Computed values

CoPd4Ni3 [P3m1], (11-20) surface, 5.3 Å film / hybrid DFT (HSE06) (remark: doubtful: it includes the strain energy of another functional's geometry) / surface formation energy: 1.40 J/m^2
Ta5Ru6Ni(001) surface [Immm], 19.1 Å film / DFT (PBEsol) / surface formation energy: 2.80 J/m^2
HfPtGe [Pnma], (001) surface, 7.6 Å film / WC (remark: doubtful: it includes the strain energy of another functional's geometry) / surface formation energy: 2.27 J/m^2
SnSi8C(11-20) surface [R3m], 5.6 Å film / PET-MAD-S 1.6 (machine-learned potential) / surface formation energy: 0.97 J/m^2
Sr2CuFeO3S [P4/nmm], (100) surface, 5.8 Å film / SevenNet-0 (machine-learned potential) / surface formation energy: 0.72 J/m^2
BaCo2Si2(100) surface [I4/mmm], 7.8 Å film / DFT (PBEsol) / surface formation energy: 1.33 J/m^2
CrAsTe(100) surface [Pca21], 12.6 Å film / DFT (LDA) (remark: doubtful: it includes the strain energy of another functional's geometry) / surface formation energy: 0.87 J/m^2
YHfIr2(110) surface [P4/mmm], 9.1 Å film / WC (remark: doubtful: it includes the strain energy of another functional's geometry) / surface formation energy: 1.69 J/m^2